{"compound": "neodymium platinum palladium phosphide (Nd2PtPdP2)", "space_group": "P-6m2", "system": "on the lattice of La2PtPdP2", "method": "mBEEF", "net magnetic moment [μB/atom]": 1.12}
{"compound": "1T-vanadium(IV) selenide", "space_group": "P-3m1", "system": "+0.8% biaxial strain in the (0001) plane", "method": "rVV10", "net magnetic moment [μB/atom]": 0.28}
{"compound": "Ta-Fe-Ni compound TaFe2Ni", "space_group": "P4/mmm", "system": "at 2.5 GPa", "method": "PBEsol", "net magnetic moment [μB/atom]": 0.64}
{"compound": "ScRhFeCd", "space_group": "I-4m2", "method": "LDA", "net magnetic moment [μB/atom]": 0.45}